We ran r²SCAN on TiZn2Si in P4/mmm, No. 123 and found that its volume-normalized absorption cross section of a small nanosphere in water (400–700 nm) is 12 μm²/μm³ and its volume-normalized absorption cross section of a small nanosphere in water (700–1350 nm) is 6.5 μm²/μm³.

We ran r²SCAN on PbCuAsS3 in Pmn21 and found that its enthalpy of formation is -0.4 eV per atom.

When CaPb(BO3)2 in R-3, No. 148 is calculated with r²SCAN, the mean atomic volume is 12 Å³/atom.

When C12H12Cl2GaN in P21, No. 4 is calculated with r2SCAN+rVV10, the H–C nearest-neighbor distance is 1.08 Å, the C–C nearest-neighbor distance is 1.37 Å, the N–C nearest-neighbor distance is 1.47 Å, the Ga–C nearest-neighbor distance is 1.94 Å and the Ga–Cl nearest-neighbor distance is 2.18 Å.

When Co2ZnC in R-3m is calculated with r²SCAN, the Fermi-level DOS projected onto Co 3d orbitals (per eV per Co atom) is 0.61, the Fermi-level DOS projected onto Zn 3d orbitals (per eV per Zn atom) is 0.002 and the Fermi-level DOS projected onto C 2p orbitals (per eV per C atom) is 0.12.

When Pt3B2 in R-3c is calculated with r²SCAN, the occupation n_5d per Pt atom is 8.8, the centroid of the occupied Pt 5d PDOS (E_F = 0) is -4.68 eV, the occupation n_2p per B atom is 2.5 and the centroid of the occupied B 2p PDOS (E_F = 0) is -5.93 eV.

When K2Pb2O3 in I213, No. 199 is calculated with r²SCAN, the stiffness coefficient c11 is 43.4 GPa, the stiffness coefficient c12 is 15.0 GPa and the stiffness coefficient c44 is 16.2 GPa.

When TiPdAu4 in P21/m, No. 11 is calculated with r²SCAN, the mean atomic volume is 17 Å³/atom.

We ran r2SCAN+rVV10 on Ag2InAsSe4 in P1 and found that its ΔE(VB1–VB2) is 0.39 eV.

When InSn2Te3 in Immm, No. 71 is calculated with r2SCAN+rVV10, the ħω_p is 3.59 eV, the √⟨v_F²⟩ is 6.33 ×10⁵ m/s, the product of resistivity and mean free path is 27.1 ×10⁻¹⁶ Ω m², the minimum plasma energy ħω_p is 3.29 eV, the plasma frequency along the direction where it is highest is 3.73 eV and the ρ_0λ along the best axis is 24.6 ×10⁻¹⁶ Ω m².

We ran HSE06 on Li2AgRhBr6 in R3 and found that its computed band-gap energy is 2.5 eV.

When AgGa5Al6 in C2/m, No. 12 is calculated with r²SCAN, the Ga–Al nearest-neighbor distance is 2.81 Å and the Ag–Al nearest-neighbor distance is 2.82 Å.

When YScNi2Al4 in Amm2, No. 38 is calculated with r²SCAN, the mean Bader effective charge Q_B of Y is 1.57 e, the mean Bader effective charge Q_B of Sc is 1.52 e, the mean Bader effective charge Q_B of Ni is -3.21 e and the mean Bader effective charge Q_B of Al is 0.83 e.

When Cu2HgSiTeS3 in Cm is calculated with r²SCAN, the centroid of the occupied Te 5s PDOS (E_VBM = 0) is -11.67 eV, the occupation n_5p per Te atom is 4.6, the centroid of the occupied Te 5p PDOS (E_VBM = 0) is -3.13 eV, the occupation n_3p per S atom is 4.8 and the centroid of the occupied S 3p PDOS (E_VBM = 0) is -4.21 eV.

We ran r²SCAN on Sc2In2S in R-3m, No. 166 and found that its wavelength of the reflectance dip is 450 nm and its reflectance at the local minimum of the reflection spectrum is 44 %.

We ran r2SCAN+rVV10 on CuPSe4 in C2/c, No. 15 and found that its P–Se nearest-neighbor distance is 2.20 Å and its Cu–Se nearest-neighbor distance is 2.33 Å.

We ran r2SCAN+U on Sr2LaFe3O9 in P-3m1, No. 164 and found that its electron effective mass in the ab plane is 0.19 m₀ and its m_e* along c is 10 m₀.

We ran r²SCAN on Y2Ga7 in P-3m1, No. 164 and found that its bulk modulus B_0 is 79 GPa.

When MnFe2Sn3 in Cmmm, No. 65 is calculated with r²SCAN, the bare Drude plasma energy is 4.38 eV, the minimum unscreened plasma energy over polarizations is 4.04 eV, the lowest-energy plasmon is 15.52 eV, the localized surface plasmon resonance quality factor −ε_1/ε_2 at 633 nm is 0.08, the solar absorptance α_s (opaque) is 42 % and the visible transmittance T_vis at a film thickness of 10 nm is 28 %.

When ordered Ag3In0.2Al0.8 in P4/mmm, No. 123 is calculated with r²SCAN, the density of states at the Fermi energy is 0.28 per eV per atom.

We ran r²SCAN on BaAg3Ga in Imma, No. 74 and found that its reflectivity for light of wavelength 450 nm is 52 %, its reflectivity for light of wavelength 550 nm is 62 %, its reflectivity for light of wavelength 633 nm is 60 % and its reflectivity for light of wavelength 650 nm is 59 %.

When W2Ru5Ir in Amm2 is calculated with r²SCAN, the volume-normalized absorption cross section of a small nanosphere in water (400–700 nm) is 6.1 μm²/μm³ and the volume-normalized absorption cross section of a small nanosphere in water (700–1350 nm) is 3.4 μm²/μm³.

We ran r²SCAN on Ca7In10 in R-3m, No. 166 and found that its ε_2^inter(0.5 eV) is 68, its ε_2^inter(0.75 eV) is 52, its ε_2^inter(1 eV) is 41, its ε_2^inter(1.25 eV) is 33, its ε_2^inter(1.5 eV) is 27 and its ε_2^inter(2 eV) is 22.

We ran r²SCAN on Y2ScAg6 in C2/m and found that its hyperbolic bandwidth is 0.00 eV and its absorptive part ε_2 of the interband dielectric function averaged from 800 to 2500 nm is 31.